Q: What does r2SCAN+rVV10 give for uranyl metaborate in No. 5 (temperature: 300)?
A: The vdW-corrected r2SCAN phonon thermal conductivity κ<sub>ph</sub> in the direction of best heat conduction at 300 K is 8.4 W/m·K, the isotopically pure average lattice thermal conductivity at 300 K (r2SCAN, BTE) is 4.84 W/m·K, the r2SCAN+vdW average phonon linewidth-to-frequency ratio at 300 K is 3.6 %, the r2SCAN BTE coherent share of κ<sub>lat</sub> at 300 K is 8 %, the four-phonon scattering fraction for heat-carrying modes at 300 K from the Boltzmann transport equation with r2SCAN is 21 % and the cutoff MFP giving half of the total lattice thermal conductivity at 300 K by the BTE with the r2SCAN meta-GGA is 8.0 nm.

Q: What does r2SCAN+rVV10 give for TmOBr in P4/nmm (temperature: 300)?
A: The vdW-corrected r2SCAN phonon thermal conductivity κ<sub>ph</sub> in the direction of best heat conduction at 300 K is 9.5 W/m·K, the isotopically pure average lattice thermal conductivity at 300 K (r2SCAN, BTE) is 6.66 W/m·K, the four-phonon scattering fraction for heat-carrying modes at 300 K from the Boltzmann transport equation with r2SCAN is 14 %, the cutoff MFP giving half of the total lattice thermal conductivity at 300 K by the BTE with the r2SCAN meta-GGA is 13.3 nm, the r2SCAN-BTE κ<sub>l</sub> ∥ a at 300 K is 9.48 W/m·K and the component of the lattice thermal conductivity tensor along b at 300 K (DFT-r2SCAN, BTE) is 9.48 W/m·K.

Q: What does r2SCAN+rVV10 give for NbS2Br2 in C2/m (temperature: 300)?
A: The vdW-corrected r2SCAN phonon thermal conductivity κ<sub>ph</sub> in the direction of best heat conduction at 300 K is 7.5 W/m·K, the isotopically pure average lattice thermal conductivity at 300 K (r2SCAN, BTE) is 4.61 W/m·K, the four-phonon scattering fraction for heat-carrying modes at 300 K from the Boltzmann transport equation with r2SCAN is 7 % and the cutoff MFP giving half of the total lattice thermal conductivity at 300 K by the BTE with the r2SCAN meta-GGA is 42.5 nm.

Q: What does r2SCAN+rVV10 give for MgAl<sub>2</sub>As<sub>2</sub>Se<sub>4</sub> in No. 164 (temperature: 300)?
A: The vdW-corrected r2SCAN phonon thermal conductivity κ<sub>ph</sub> in the direction of best heat conduction at 300 K is 19.3 W/m·K, the isotopically pure average lattice thermal conductivity at 300 K (r2SCAN, BTE) is 13.72 W/m·K, the four-phonon scattering fraction for heat-carrying modes at 300 K from the Boltzmann transport equation with r2SCAN is 9 % and the cutoff MFP giving half of the total lattice thermal conductivity at 300 K by the BTE with the r2SCAN meta-GGA is 54.8 nm.

Task: estimate the r2SCAN+rVV10 result for PdZrSe2S2 in P-3m1 (temperature: 300).
Answer: vdW-corrected r2SCAN phonon thermal conductivity κ<sub>ph</sub> in the direction of best heat conduction at 300 K 28.2 W/m·K, lowest directional κ<sub>L</sub> at 300 K (r2SCAN, phonon BTE) 1.14 W/m·K, κ<sub>L</sub>,max/κ<sub>L</sub>,min (r2SCAN+vdW, 300 K) 24.9, isotopically pure average lattice thermal conductivity at 300 K (r2SCAN, BTE) 20.32 W/m·K, r2SCAN+vdW average phonon linewidth-to-frequency ratio at 300 K 1.9 % and r2SCAN BTE coherent share of κ<sub>lat</sub> at 300 K 0.0 %

Q: What does r2SCAN+rVV10 give for Y2CBr2 in P-3m1 (temperature: 300)?
A: The vdW-corrected r2SCAN phonon thermal conductivity κ<sub>ph</sub> in the direction of best heat conduction at 300 K is 10.2 W/m·K, the isotopically pure average lattice thermal conductivity at 300 K (r2SCAN, BTE) is 7.27 W/m·K, the four-phonon scattering fraction for heat-carrying modes at 300 K from the Boltzmann transport equation with r2SCAN is 6 % and the cutoff MFP giving half of the total lattice thermal conductivity at 300 K by the BTE with the r2SCAN meta-GGA is 41.5 nm.

Q: What does r2SCAN+rVV10 give for ZrBrCl in No. 187 (temperature: 300)?
A: The vdW-corrected r2SCAN phonon thermal conductivity κ<sub>ph</sub> in the direction of best heat conduction at 300 K is 26.5 W/m·K, the lowest directional κ<sub>L</sub> at 300 K (r2SCAN, phonon BTE) is 1.00 W/m·K, the κ<sub>L</sub>,max/κ<sub>L</sub>,min (r2SCAN+vdW, 300 K) is 26.6, the isotopically pure average lattice thermal conductivity at 300 K (r2SCAN, BTE) is 19.06 W/m·K, the r2SCAN Boltzmann-equation mean phonon linewidth relative to frequency at 300 K is 0.5 % and the cutoff MFP giving half of the total lattice thermal conductivity at 300 K by the BTE with the r2SCAN meta-GGA is 61.0 nm.

Task: estimate the r2SCAN+D4 result for HfSe3 in P21/m (temperature: 300).
Answer: vdW-corrected r2SCAN phonon thermal conductivity κ<sub>ph</sub> in the direction of best heat conduction at 300 K 8.3 W/m·K, lowest directional κ<sub>L</sub> at 300 K (r2SCAN, phonon BTE) 0.72 W/m·K, κ<sub>L</sub>,max/κ<sub>L</sub>,min (r2SCAN+vdW, 300 K) 11.5, isotopically pure average lattice thermal conductivity at 300 K (r2SCAN, BTE) 4.49 W/m·K, r2SCAN+vdW average phonon linewidth-to-frequency ratio at 300 K 2.3 % and r2SCAN BTE coherent share of κ<sub>lat</sub> at 300 K 2 %